Computed values

1. non-crystalline Ga-Zn oxide of metal composition Ga:Zn = 1:2, Ga atom (bonded to 5 O; 3.94 Å from the defect) at an O vacancy (charge +2; the missing O was bonded to 4 Zn; nearest metals Zn at 2.2 Å, Zn at 2.6 Å, Zn at 3.0 Å, Ga at 3.1 Å and Zn at 3.2 Å): r²SCAN (remark: such values missed their lab check; a learned potential made the glass) ⁷¹Ga quadrupolar coupling constant C_Q -13.4 MHz, asymmetry parameter of the nuclear quadrupole interaction 0.42
2. amorphous HfO2 between Ti3AlC(001) electrodes, O atom (bonded to 1 Al at 1.96 Å, 2 Hf at 2.12 to 2.16 Å and 1 Ti at 2.54 Å; 1.8 Å into the amorphous HfO2 from the electrode's outer plane) in a stack: r²SCAN ΔSCF (remark: atoms' shifts narrowly missed their lab check; one small model of the interface; the stack's own moments are left out; the oxide's binding energies are probably too high) O 1s core-level binding energy referenced to EF and calibrated against one experimental peak 531.15 eV